- Si$_3$Ge (P-4m2) containing 1.5×10²¹ Tl atoms/cm³ in place of 12.5% of the Ge atoms, ordered-alloy model without spin-orbit coupling, periodic arrangement of neutral dopant atoms, undoped bulk r2SCAN cell dimensions: LAK on r²SCAN geometries (remark: the same calculation in HSE06 missed its lab check; the band is ill-defined at some k-points; the mass is rough, as the band is strongly mixed) optical (conductivity) effective mass of holes 0.402 m₀, bare free-carrier plasmon energy 2.27 eV
- bulk GaP (F-43m) in which Zn substitutes for 6.25% of the Ga (N_Zn = 1.5×10²¹ cm⁻³), periodic dopants in the neutral charge state, lattice vectors of the r2SCAN-relaxed undoped host, spin-orbit effects omitted: HSE06 on r²SCAN geometries (remark: this method missed its lab check) optical (conductivity) effective mass of holes 0.476 m₀, bare free-carrier plasmon energy 2.11 eV
- c-Ge (Fd-3m) at a substitutional Cd doping level of 6.8×10²⁰ cm⁻³ (atomic fraction 1.56%), periodically repeated neutral dopants, lattice constants fixed at the undoped r2SCAN values, no SOC, L-point conduction band edge: HSE06 on r²SCAN geometries (remark: this method missed its lab check; the band is ill-defined at some k-points; the mass is rough, as the band is strongly mixed) optical (conductivity) effective mass of holes 0.330 m₀, bare free-carrier plasmon energy 2.39 eV
- Si$_3$Ge (P-4m2) doped with thallium to 3.8×10²⁰ cm⁻³ (1.04% of the silicon sites), ordered alloy host, neutral dopants in a periodic supercell, site with 2 Si and 2 Ge neighbors, lattice fixed at undoped r2SCAN values, C$_{2v}$ site, without spin-orbit coupling: r²SCAN (remark: the same calculation in HSE06 missed its lab check; another form is close in energy, and other methods may prefer it; the mass is rough, as the band is strongly mixed) optical (conductivity) effective mass of holes 0.364 m₀, bare free-carrier plasmon energy 1.20 eV